First-principles data

Calculations on a V_Ge⁰ center (site 4 of 8) in TaMo2RuGe8 (#6) (cell size N_atoms = 24) with r2SCAN+rVV10 yield an average DOS within approximately ±0.4 eV of the Fermi level of 0.391 states/eV per atom.
With HSE06, we obtain for La2Ru3RhGe4 (#115) an average DOS within approximately ±0.4 eV of the Fermi level of 0.334 states/eV per atom.
Calculations on a (110) slab of ZrSnTe4 (#74) (t_film = 8.4 Å) with HSE06 yield a theoretical smallest direct gap of 0.273 eV.
Calculations on Y4InSe2S (#139) with r2SCAN yield a B_0 of 74 GPa.
Calculations on a neutral Co-on-Mg antisite in MgCo (Fd-3m) (24-atom cell) with LDA (remark: doubtful: the cells may differ in a second way, such as a distortion that only some of them made, so their differences needn't come from the stated change) yield an average DOS within approximately ±0.4 eV of the Fermi level of 1.119 states/eV per atom and an electron spin polarization in an energy window around E_F of -44.05 %.
Calculations on a Cu_Fe center in rhombohedral BiFeO3 (substitution level 1/8) with r2SCAN+rVV10 yield a total spin moment m_s of the cell of 3 Bohr magnetons and a maximum local spin moment of 3.872 Bohr magnetons.
Calculations on a (010)-cut slab of Pt5In (~12 Å thick) with PBEsol yield a lattice parameter along the a axis of 3.945 Å, a length of lattice vector b of 3.993 Å, a mean nearest-neighbour distance of 2.756 Å and a separation of the outermost nuclei along the surface normal of 9.823 Å.
With r2SCAN+D3(BJ), we obtain for a sheet of Hf5S5Se3Te2 (Cm) (1 layer) a theoretical smallest direct gap of 0.477 eV.